W2Al3 (space group I4/mmm) by PET-OMAD-S (machine-learned potential) => bulk modulus 158 GPa
L12 AlZr<sub>3</sub> by DFT-PBEsol => bulk modulus 106 GPa